DFT results

- monoclinic Sr₃Au₂SnPb₃ (space group #8): GGA-PBEsol theoretical density 8.812 g/cm³, mean nearest-neighbour distance 2.963 Å, unit-cell edge length a 11.65 Å, b lattice parameter 4.948 Å, c-axis lattice parameter 9.510 Å, lattice parameter β (conventional cell) 106.2 deg
- monoclinic La₂PtSi (space group #11): GGA-PBEsol theoretical density 8.393 g/cm³, mean nearest-neighbour distance 2.757 Å, unit-cell edge length a 5.703 Å, b lattice parameter 4.315 Å, c-axis lattice parameter 8.275 Å, lattice parameter β (conventional cell) 103.2 deg